(11-20)-oriented K4ZnPAs surface (No. 160), 5.6 Å film | DFT-PBEsol | surface energy 0.25 J/m2
(010)-oriented CdAs surface (No. 61), 3.9 Å film | DFT-PBEsol | surface energy 0.45 J/m2
(100)-oriented NbW surface (No. 65), 9.7 Å film | DFT-PBE | surface energy 3.33 J/m2
(111)-oriented Co3Fe surface (No. 221), 4.0 Å film | LDA (VWN) (remark: doubtful: it includes the strain energy of another functional's geometry) | surface energy 2.74 J/m2
(001)-oriented WIrO4 surface (No. 14), 10.4 Å film | DFT-PBEsol | surface energy 0.98 J/m2
Si5C3Ge2 (C2), (100) surface, 3.8 Å film | DFT-r2SCAN (remark: doubtful: it includes the strain energy of another functional's geometry) | surface energy 1.71 J/m2
(010)-oriented In2AlPAs2 surface (No. 8), 8.4 Å film | PBEsol+D3(BJ) (remark: doubtful: it includes the strain energy of another functional's geometry) | surface energy 0.92 J/m2
(110)-oriented Fe2PtPd surface (No. 123), 3.8 Å film | EAM (force field) | surface energy 2.24 J/m2
(110)-oriented delta-HfN surface, 11.3 Å film | PET-MAD-S 1.6 (machine-learned potential) | surface energy 2.85 J/m2
(010)-oriented PtPd5Si3 surface (No. 38), 11.2 Å film | DFT-PBE | surface energy 1.38 J/m2
Na2PdC2 (P-3m1), (11-20) surface, 4.5 Å film | PET-OMat-S+D3(BJ) (machine-learned potential) | surface energy 0.59 J/m2
(100)-oriented CaFe2P2 surface (No. 139), 5.7 Å film | DFT (LDA) (remark: doubtful: it includes the strain energy of another functional's geometry) | surface energy 2.39 J/m2
PdNiAg2 (Pmmm), (110) surface, 6.9 Å film | EAM (force field) | surface energy 1.16 J/m2
(010)-oriented monoclinic Ga2S3 surface, 13.1 Å film | PET-OMat-S (machine-learned potential) | surface energy 0.40 J/m2
(110)-oriented Li3Cl2I surface (No. 139), 13.7 Å film | DFT (LDA) (remark: doubtful: it includes the strain energy of another functional's geometry) | surface energy 0.11 J/m2
white tin (Sn), (100) face, 5.9 Å film | DFT (LDA) (remark: doubtful: it includes the strain energy of another functional's geometry) | surface energy 0.45 J/m2 [experiment: Sn (I41/amd): mean surface energy = 0.673 J/m² (at melting point, in vacuum, zero creep)]
CSi3 (P3m1), (11-20) surface, 8.4 Å film | DFT (LDA) (remark: doubtful: it includes the strain energy of another functional's geometry) | surface energy 0.86 J/m2
GaAl3As4 (P-3m1), (11-20) surface, 3.7 Å film | PET-OMAD-S (machine-learned potential) | surface energy 0.27 J/m2
(001)-oriented CoFe surface (No. 74), 11.9 Å film | DFT-r2SCAN (remark: doubtful: it includes the strain energy of another functional's geometry) | surface energy 2.54 J/m2
(001)-oriented CoPdSi2 surface (No. 4), 9.3 Å film | MACE-MPA-0 (machine-learned potential) | surface energy 1.29 J/m2
(111)-oriented L12 Ag3In surface, 9.6 Å film | DFT-PBE (remark: doubtful: it includes the strain energy of another functional's geometry) | surface energy 0.53 J/m2
low cristobalite (SiO2), (100) face, 10.1 Å film | DFT-PBE (remark: doubtful: it includes the strain energy of another functional's geometry) | surface energy 1.90 J/m2 [experiment: SiO2 (amorphous): mean surface energy = 0.27 J/m² (surface enthalpy)]
(10-10)-oriented LuF3 surface (No. 164), 6.7 Å film | DFT-PBE (remark: doubtful: it includes the strain energy of another functional's geometry) | surface energy 0.20 J/m2
(110)-oriented SnPbS2 surface (No. 123), 8.8 Å film | vdW-DF-cx (remark: doubtful: it includes the strain energy of another functional's geometry) | surface energy 0.46 J/m2